First-principles data

Compound  Space group  Case  Theory  Remark  Result
AlAsGa2P4  Amm2  -  MACE-MPA-0 (machine-learned potential)  -  wavenumber of the lowest-lying optical phonon at the Brillouin zone centre (negative if imaginary) 46.65 cm⁻¹
intermetallic Cs4BeBi2  R-3m  -  DFT-r2SCAN  -  wavenumber of the lowest-lying optical phonon at the Brillouin zone centre (negative if imaginary) 20.33 cm⁻¹; average lattice thermal conductivity at 300 K 0.430 W/mK; lattice thermal conductivity perpendicular to the c axis at 300 K 0.436 W/mK; lattice contribution to the c-axis thermal conductivity at 300 K 0.417 W/mK; average κ_L at 300 K (isotopically pure) 0.430 W/mK
Ga2In3P3Sb2  R3m  -  DFT-PBEsol  -  wavenumber of the lowest-lying optical phonon at the Brillouin zone centre (negative if imaginary) 24.00 cm⁻¹
Cu2ScAlS4 (copper scandium aluminum sulfide)  I-42m  -  PET-OMat-S (machine-learned potential)  -  wavenumber of the lowest-lying optical phonon at the Brillouin zone centre (negative if imaginary) 66.95 cm⁻¹
RbCsZn2As2 (rubidium cesium zinc arsenide)  P-3m1  -  DFT-HSE06  -  wavenumber of the lowest-lying optical phonon at the Brillouin zone centre (negative if imaginary) 42.27 cm⁻¹
Ga2AlPAs2  I-4m2  -  DFT-r2SCAN  -  wavenumber of the lowest-lying optical phonon at the Brillouin zone centre (negative if imaginary) 87.25 cm⁻¹; average lattice thermal conductivity at 300 K 45.36 W/mK; lattice thermal conductivity perpendicular to the c axis at 300 K 50.48 W/mK; average κ_L at 300 K (isotopically pure) 46.61 W/mK
K5H4Br  Immm  on the lattice of K5H4Cl  DFT-PBEsol  -  wavenumber of the lowest-lying optical phonon at the Brillouin zone centre (negative if imaginary) -32.16 cm⁻¹; ⟨ε_∞⟩ 2.820; n_∞ (orientational average) 1.679
AsBaBiCaO6  R3  -  DFT-PBEsol  -  wavenumber of the lowest-lying optical phonon at the Brillouin zone centre (negative if imaginary) 118.4 cm⁻¹; ⟨ε_∞⟩ 5.649; n_∞ (orientational average) 2.377; birefringence Δn (n_e − n_o) -0.116
CSi3  P-6m2  +1.5% biaxial strain in the (0001) plane  MEAM (force field)  -  wavenumber of the lowest-lying optical phonon at the Brillouin zone centre (negative if imaginary) -26.39 cm⁻¹
half-Heusler IrSbTi  F-43m  -  DFT-r2SCAN  -  wavenumber of the lowest-lying optical phonon at the Brillouin zone centre (negative if imaginary) 192.6 cm⁻¹; average lattice thermal conductivity at 300 K 22.13 W/mK; average κ_L at 300 K (isotopically pure) 22.53 W/mK
CaIO6Tl  P312  -  DFT-r2SCAN  -  wavenumber of the lowest-lying optical phonon at the Brillouin zone centre (negative if imaginary) 49.15 cm⁻¹; ⟨ε_∞⟩ 3.679; n_∞ (orientational average) 1.918
ZnSiBi2  I-42d  -  DFT-r2SCAN  -  wavenumber of the lowest-lying optical phonon at the Brillouin zone centre (negative if imaginary) 35.64 cm⁻¹
ordered Sn0.5Ge0.5O  P4mm  -1.5% isotropic strain within the (001) plane  rVV10  doubtful  wavenumber of the lowest-lying optical phonon at the Brillouin zone centre (negative if imaginary) 91.29 cm⁻¹
B5N3PAs  Imm2  +2.25% shear strain between [001] and [100]  DFT-HSE06  -  wavenumber of the lowest-lying optical phonon at the Brillouin zone centre (negative if imaginary) 184.2 cm⁻¹
O8SiSr6  Fm-3m  -  DFT-r2SCAN  -  wavenumber of the lowest-lying optical phonon at the Brillouin zone centre (negative if imaginary) 67.52 cm⁻¹; ⟨ε_∞⟩ 3.372; n_∞ (orientational average) 1.836; birefringence Δn (n_e − n_o) 0.000
intermetallic CrIr5  Cmmm  -  DFT-PBEsol  -  wavenumber of the lowest-lying optical phonon at the Brillouin zone centre (negative if imaginary) 118.2 cm⁻¹